When the reaction SiH4(g) → SiH3* + H* (dissociative adsorption; SiH3 goes to the Al atom and H to the N atom) at two top atoms that face each other across a trough (bare Al and bare N) on clean AlN(10-10) (1.23 nm² cell) is calculated with r²SCAN+rVV10, the Bader atomic charge Q(Al) of the reacting atom in the transition-state structure is 2.42 e, the Bader atomic charge Q(N) of the reacting atom in the transition-state structure is -2.27 e, the Bader atomic charge Q(Si) of the reacting atom in the transition-state structure is 2.11 e and the Bader atomic charge Q(H) of the reacting atom in the transition-state structure is -0.24 e. When the etch step CHF3(g) → CHF (on 1 Ni) + 2 F (each on 1 Al) (CHF3 breaking its C-F bond) on NiAl (110) surface, no adsorbates (cell area 0.92 nm²) is calculated with r²SCAN+rVV10 (remark: its electronic state is in doubt), the qTS(Al) of the reacting atom (Bader) is 1.97 e, the qTS(C) of the reacting atom (Bader) is 1.44 e and the qTS(F) of the reacting atom (Bader) is -0.89 e. We ran r²SCAN+rVV10 on the ligand transfer F* + SiCl(CH3)3 → Cl* + SiF(CH3)3, which hands Cl to a top Al atom (originally bonded to 2 O and 2 F) on a-Al2O3 surface, F surface density 7.2 nm⁻² (cell area 1.11 nm²) (remark: one patch of a glass that a learned potential made; the surface is metastable, as it has a lower form) and found that its qTS(Al) of the reacting atom (Bader) is 2.59 e, its qTS(F) of the reacting atom (Bader) is -0.91 e, its qTS(Si) of the reacting atom (Bader) is 2.93 e and its qTS(Cl) of the reacting atom (Bader) is -0.78 e.